crystal  space group  theory  result
SrAgGa2Sn  Imm2  r²SCAN  interband ε2 (0.5 eV) 46; interband ε2 (0.75 eV) 28; interband ε2 (1 eV) 24; interband ε2 (1.25 eV) 22; interband ε2 (1.5 eV) 23; interband ε2 (2 eV) 26
ScCu5Ga2  P4/mmm  r²SCAN  interband ε2 (3 eV) 13; interband ε2 (5 eV) 6.2